Simulation summary

Ba3LaRh2O9 (P-3m1)
functional: r²SCAN
incompressibility: 135 GPa

Ca2Pt2Bi (C2/c)
functional: r²SCAN
incompressibility: 74 GPa

M-NdTaO4
functional: r²SCAN
incompressibility: 148 GPa

LaCo2Ge2 (I4/mmm)
functional: r²SCAN
incompressibility: 105 GPa

ScMoCr4 (F-43m)
functional: r²SCAN
incompressibility: 216 GPa

Ti3Pd3Ge2Si (P-62m)
functional: r²SCAN
incompressibility: 169 GPa

CaYP7O20 (C2/c)
functional: r²SCAN
incompressibility: 43 GPa

Ba2LaZrO6 (C2/m)
functional: r²SCAN
incompressibility: 105 GPa

LaMg2Ag2 (I4/mmm)
functional: r²SCAN
incompressibility: 56 GPa

SrLa2Mg9 (R-3m)
functional: r²SCAN
incompressibility: 34 GPa

RhPt12In3 (P4/mmm)
functional: r²SCAN
incompressibility: 228 GPa

Mn2Ti3S8 (C2/m)
functional: r²SCAN
incompressibility: 58 GPa